compound  space group  system  method  calculated largest spacing between adjacent energy levels near the Fermi level [eV]  calculated electronic gap between occupied and empty levels [eV]
LuAlNb2O8  P1, triclinic  -  DD-PBE0  5.681  5.681
In4Ga3N7  R3m, rhombohedral  neutral vacancy on the N sublattice (V_N) (site 5 of 7), supercell of 42 atoms  DFT (PBEsol)  0.440  0.000